## α-cristobalite SiO2(101) with 4.9 single silanols per nm², etch step (*CH2)2(*O)SiF + HF(g) → (*CH2)(*O)SiF2 + *CH3 (HF breaking the Si-C back bond; CH2 in place of two of the site's O neighbours), 1.63 nm² cell
transition-state theory on HSE06-D3(BJ)//r2SCAN+rVV10 results
remark: r2SCAN+rVV10 missed its lab check on barriers
log10 of the rate of crossing the barrier in s⁻¹ (from the gas at 1 Torr, per free site, 25 °C): -25.2
log10 of the rate of crossing the barrier in s⁻¹ (from the gas at 1 Torr, per free site, 250 °C): -13.3
log10 of the rate of crossing the barrier in s⁻¹ (from the gas at 1 Torr, per free site, 600 °C): -7.0
log10 of the rate constant of crossing the barrier in s⁻¹ (from the adsorbed state, 25 °C): -25.1
log10 of the rate constant of crossing the barrier in s⁻¹ (from the adsorbed state, 250 °C): -9.1
log10 of the rate constant of crossing the barrier in s⁻¹ (from the adsorbed state, 600 °C): -0.6

## otherwise chlorine-covered silicon (001)-(2×1) surface, reaction SiH4(g) → SiH3* + H* (dissociative adsorption) at the two atoms of one dimer (bare Si and bare Si), 2.36 nm² slab cell
transition-state theory on rev-vdW-DF2//r2SCAN+rVV10 results
remark: r2SCAN+rVV10 missed its lab check on barriers
log10 of the rate of crossing the barrier in s⁻¹ (from the gas at 1 Torr, per free site, 400 °C): 3.9
log10 of the rate of crossing the barrier in s⁻¹ (from the gas at 1 Torr, per free site, 600 °C): 3.7
log10 of the rate of crossing the barrier in s⁻¹ (from the gas at 1 Torr, per free site, 800 °C): 3.6
log10 of the rate of crossing the barrier in s⁻¹ (from the gas at 1 Torr, per free site, 1000 °C): 3.5
log10 of the rate constant of crossing the barrier in s⁻¹ (from the adsorbed state, 400 °C): 10.1
log10 of the rate constant of crossing the barrier in s⁻¹ (from the adsorbed state, 600 °C): 10.6